Simulation summary

* La3YO6 (Ibca): PBE0 energy of formation -3.59 eV/atom
* V4Si4O13 (P-1): r²SCAN+U energy of formation -2.73 eV/atom
* CuAu-I ordered In0.5Ga0.5As: r²SCAN+rVV10 energy of formation -0.38 eV/atom
* CoNiGaSnGe (P3m1): r2SCAN energy of formation -0.07 eV/atom
* Zr3Mo2Si3C (P6_3/mcm): r2SCAN energy of formation -0.80 eV/atom
* Li4MgPd4Al (Cmmm): r2SCAN energy of formation -0.56 eV/atom
* Ho2ScHfRe6Os2 (P3m1): PBEsol energy of formation -0.29 eV/atom
* VW12Pb (I4/mmm): r2SCAN energy of formation 0.03 eV/atom
* RbV3O8 (P2_1/m): r2SCAN energy of formation -2.53 eV/atom
* Zn4S3Cl2 (I-4m2): r²SCAN+rVV10 energy of formation -1.12 eV/atom
* LiF (lithium fluoride) (Pnma): r2SCAN energy of formation -3.10 eV/atom; vs observed: LiF (rock-salt, Fm-3m): formation enthalpy = -146.3 kcal/mol, or -3.172 eV/atom
* FrRbS (P6_3/mmc): rev-vdW-DF2 energy of formation -1.03 eV/atom